ZnAlSbTe (112̄0) surface in R3m, ZnAlSbTe-terminated, with ZnAlSbTe beneath by r²SCAN+rVV10 => surface energy 0.59 J/m²
MnP-type FeP (011) surface, P-terminated, with Fe beneath by DFT-r2SCAN => surface energy 1.70 J/m²
Ti₂Ir (001) surface in I4/mmm, Ti-terminated, with Ir beneath by DFT-r2SCAN => surface energy 2.79 J/m²
La₂Pd₄InGa (101̄0) surface in P3̄m1, terminated by half a plane of InGa, with LaPd₂ beneath by DFT-r2SCAN => surface energy 1.17 J/m²
Y₆RuI₁₀ (001) surface in P1̄, I-terminated, with I and I beneath by r²SCAN+rVV10 => surface energy 0.19 J/m²
Pr₂Zn₆Ge₃ (101̄0) surface in P6̄2m, Ge-terminated, with Pr beneath by DFT-r2SCAN => surface energy 1.13 J/m²
TaMoN (101) surface in P4/nmm, MoN-terminated, with Ta beneath by DFT-r2SCAN => surface energy 3.32 J/m²
AgIn₂AsS₂ (001) surface in I4̄m2, terminated by half a plane of Ag, with S beneath by r²SCAN+rVV10 => surface energy 0.38 J/m²
Y₆Ge₂Te₃S (001) surface in C2/m, terminated by half a plane of S, with Y beneath by r²SCAN+rVV10 => surface energy 1.11 J/m²
Ba₂ZnS₃ (100) surface in Pnma, Zn-terminated, with S beneath by r²SCAN+rVV10 => surface energy 0.75 J/m²
rock salt CsF (110) surface in Fm3̄m, terminated by half a plane of CsF, with CsF beneath by DFT-r2SCAN => surface energy 0.23 J/m²
wilhelmkleinite (ZnFe₂(AsO₄)₂(OH)₂), (011) surface, O-terminated, with half a plane of Zn and OH beneath by r²SCAN+U => surface energy 0.72 J/m²
LuRh₂ Laves phase (111) surface, terminated by half a plane of Rh, with Lu beneath by DFT-r2SCAN => surface energy 2.09 J/m²
Mg₃Cr₂Al₁₈ (110) surface in Fd3̄m, terminated by half a plane of MgCr, with 2 Al beneath by DFT-r2SCAN => surface energy 1.22 J/m²
B2 ScPt (111) surface in Pm3̄m, terminated by half a plane of Sc, with Pt beneath by DFT-r2SCAN => surface energy 1.49 J/m²
Zr2MoO6 in P-1, (010) surface, ending in Zr over O by r²SCAN+U => surface energy 1.10 J/m²